Computed values

Crystal & Case & Theory & Remark & Reactive adsorption energy relative to the gas-phase molecule (negative = exothermic) [eV] \\
\hline
AlMe2Cl adsorbed on bare Si(100), with buckled dimers (p(2×2)) & coverage 0.85 per nm², reacted: split into AlCH3Cl (on Si) and CH3 (on Si), 1 Al-C bond opened & HSE06-D3//r2SCAN+rVV10 & the same calculation in r2SCAN+rVV10 missed its lab check; counts from the monomer, though the vapour can be largely dimers; other products may be lower & -2.88 \\
H2O2 adsorbed on Ir(111), with a quarter layer of O in fcc hollows (2×2) & coverage 0.98 per nm², reacted: split into 2 × OH (on Ir), 1 O-O bond opened & r2SCAN+rVV10 & not checked against measurements; other products may be lower & -3.45 \\
Hf(OiPr)4 adsorbed on α-cristobalite SiO2(101) with 4.9 single silanols per nm² & coverage 0.61 per nm², reacted: HfC12H29O4 (with H from the surface, on O) & rev-vdW-DF2//r2SCAN+rVV10 & the same calculation in r2SCAN+rVV10 missed its lab check; counts from the monomer, though the vapour can be largely dimers; other products may be lower & -1.98 \\
atomic F adsorbed on GaN(0001) where three quarters of the top Ga atoms bear NH2 and one quarter bear NH3 & coverage 0.95 per nm², reacted: HF (with H from the surface, unbound) & HSE06-D3//r2SCAN+rVV10 & not checked against measurements; the slab has an unscreened polarization field; other products may be lower & -1.92 \\
acetic acid adsorbed on bare rutile TiO2(110) & coverage 0.87 per nm², reacted: split into C2H3O2 (on Ti) and H (on O), 1 O-H bond opened & ωB97M-V//r2SCAN+rVV10 & depends on the slab's thickness; other products may be lower & -2.37 \\
SiH4 adsorbed on bare β-Mo2N(001) & coverage 0.69 per nm², reacted: split into SiH (on Mo) and 3 × H (on Mo), 3 Si-H bonds opened & r2SCAN+rVV10 & this method missed its lab check; the surface is metastable, as it has a lower form; other products may be lower & -3.10 \\
GaEt3 adsorbed on bare α-Al2O3(0001) & coverage 0.73 per nm², reacted: split into GaC4H10 (on Al and O) and C2H5 (on Al), 1 Ga-C bond opened & r2SCAN+rVV10 & not checked against measurements; other products may be lower & -2.82 \\
XeF2 adsorbed on AlN(0001), with NH2 on three in four of the top Al atoms and NH3 on the rest & coverage 1.00 per nm², reacted: split into Xe (unbound), F (unbound) and F (on Al), 2 Xe-F bonds opened & RPBE-D3//r2SCAN+rVV10 & not checked against measurements; the slab has an unscreened polarization field; other products may be lower & -4.17 \\
ZnMe2 adsorbed on hydroxylated β-Ga2O3(010), with 5.8 terminal OH and 5.8 bridging OH per nm² & coverage 0.73 per nm², reacted: split into ZnCH3 (on O) and CH3 (on Ga), 1 Zn-C bond opened & HSE06-D3//r2SCAN+rVV10 & not checked against measurements; other products may be lower & -1.33 \\
MoO2Cl2 adsorbed on fluorinated rutile SnO2(110) with 4.7 terminal and 4.7 bridging F per nm² & coverage 0.78 per nm², reacted: MoO2FCl2 (with F from the surface, on F and Sn) & RPBE-D3//r2SCAN+rVV10 & not checked against measurements; depends on the slab's thickness; other products may be lower & -0.36 \\
SiCl4 adsorbed on bare TiN(111), ending in Ti & coverage 1.08 per nm², reacted: split into SiCl (on Ti) and 3 × Cl (on Ti), 3 Si-Cl bonds opened & vdW-DF2 & the same calculation in r2SCAN+rVV10 missed its lab check; other products may be lower & -7.74 \\
SiMe2Cl2 adsorbed on bare Ru(0001) & coverage 0.99 per nm², reacted: split into SiC2H6Cl (on Ru) and Cl (on Ru), 1 Si-Cl bond opened & vdW-DF2 & the same calculation in r2SCAN+rVV10 missed its lab check; other products may be lower & -1.53 \\
H2O2 adsorption on Si0.5Ge0.5(100), each dimer OH-terminated at Si and H-terminated at Ge, in an alternating (zigzag) arrangement along the row & coverage 0.82 per nm², reacted: split into O (on Si), OH (on Si) and OH2 (with OH from the surface, unbound), 1 O-O and 1 O-H bonds opened & r2SCAN+rVV10 & not checked against measurements; one random arrangement of the alloy; other products may be lower & -5.76 \\
β-Si3N4(0001) surface bearing 6.0 OH and 6.0 NH per nm², with adsorbed F2 & coverage 0.67 per nm², reacted: split into HF (with H from the surface, unbound) and F (on N), 1 F-F bond opened & HSE06-D3//r2SCAN+rVV10 & not checked against measurements; the surface is metastable, as it has a lower form; other products may be lower & -2.36 \\
SiCl4 on an initially clean (110) surface of RuAl & coverage 1.00 per nm², reacted: split into SiCl2 (on Ru) and 2 × Cl (on Al and Ru), 2 Si-Cl bonds opened & rev-vdW-DF2 & the same calculation in r2SCAN+rVV10 missed its lab check; other products may be lower & -3.05 \\
SiH4 adsorbed at the bare (001) face of monoclinic ZrO2 & coverage 0.93 per nm², reacted: split into SiH3 (on O and Zr) and H (on Zr), 1 Si-H bond opened & RPBE-D3//r2SCAN+rVV10 & not checked against measurements; the surface is metastable, as it has a lower form; other products may be lower & -1.19 \\
HCl adsorption on fluorinated bixbyite Y2O3(111), F coverage 9.3 nm⁻² & coverage 0.52 per nm², reacted: split into Cl (on Y) and H (on O), 1 Cl-H bond opened & RPBE-D3//r2SCAN+rVV10 & not checked against measurements; one of several forms of this termination; other products may be lower & -1.26 \\
SiMe3Cl adsorbed on hydroxylated monoclinic HfO2(-111), with 2.3 terminal OH and 2.3 bridging OH per nm² & coverage 0.76 per nm², reacted: split into SiC3H9 (on O) and Cl (on Hf), 1 Si-Cl bond opened & RPBE-D3//r2SCAN+rVV10 & not checked against measurements; other products may be lower & -1.55 \\
AlMe3 adsorbed on bare rutile GeO2(110) & coverage 0.93 per nm², reacted: split into AlCH3 (on O) and 2 × CH3 (on Ge), 2 Al-C bonds opened & HSE06-D3//r2SCAN+rVV10 & not checked against measurements; depends on the slab's thickness; counts from the monomer, though the vapour can be largely dimers; other products may be lower & -3.92 \\
N2O adsorbed on the bare (0001) facet of Co & coverage 1.19 per nm², reacted: split into N2 (on Co) and O (on Co), 1 N-O bond opened & r2SCAN+rVV10 & this method missed its lab check; other products may be lower & -3.82 \\
MeSH adsorbed on W(110), with half a layer of O in threefold hollows (2×1) & coverage 0.88 per nm², reacted: split into CH3S (on W) and H (on W), 1 S-H bond opened & rev-vdW-DF2 & not checked against measurements; other products may be lower & -2.24 \\
AlMe3 on the 2×1-reconstructed Ge(100) surface, Cl-terminated with one Cl on each dimer atom & coverage 0.78 per nm², reacted: split into AlC2H6Cl (with Cl from the surface, on Cl) and CH3 (on Ge), 1 Al-C bond opened & ωB97M-V//r2SCAN+rVV10 & not checked against measurements; counts from the monomer, though the vapour can be largely dimers; other products may be lower & -1.97 \\
EtSH adsorbed on hydroxylated wurtzite ZnO(10-10), with 3.0 terminal OH, 3.0 bridging OH and 3.0 H2O per nm² & coverage 0.75 per nm², reacted: split into C2H5S (on Zn) and OH2 (with OH from the surface, unbound), 1 S-H bond opened & rev-vdW-DF2//r2SCAN+rVV10 & not checked against measurements; other products may be lower & -0.80 \\
Ru(acac)3 adsorbed on bare Mo(110) & coverage 0.65 per nm², reacted: split into RuC10H14O4 (on Mo) and C5H7O2 (on Mo), 2 Ru-O bonds opened & r2SCAN+rVV10 & this method missed its lab check; other products may be lower & -7.21 \\